{"formula": "Na₃O₄Pd", "sg": "P2/c, No. 13", "xc": "r2SCAN", "occupation n_4d per Pd atom": 7.7, "barycentre of the filled part of the Pd 4d band referenced to the Fermi energy [eV]": -4.20, "occupation n_2p per O atom": 5.0, "barycentre of the filled part of the O 2p band referenced to the Fermi energy [eV]": -2.14}
{"formula": "AlF₆FeIn", "sg": "C2, No. 5", "xc": "r2SCAN+U", "occupation n_3p per Al atom": 0.5, "occupied Al 3p band center relative to the valence band maximum [eV]": -6.30, "occupation n_2p per F atom": 5.7, "occupied F 2p band center relative to the valence band maximum [eV]": -5.26}